First-principles data

a-InGaZnO4 cooled at a rate of 270 × 10¹² K/s, O atom (bonded to 1 In and 2 Ga; 2.89 Å from the defect) at interstitial H (charge +1; as a hydroxyl; nearest metals Ga at 2.3 Å, Ga at 2.5 Å, In at 3.2 Å, Ga at 3.4 Å and In at 3.5 Å)
functional: HSE06 on r2SCAN geometries
remark: such values missed their lab check; a learned potential made the glass; includes a lasting rearrangement of the glass
quadrupole coupling C_Q of ¹⁷O: 5.70 MHz